According to r2SCAN meta-GGA, V6CrOs4Ru [Imm2] has an average distance from Os to its 8 nearest neighbors of 2.590 Å.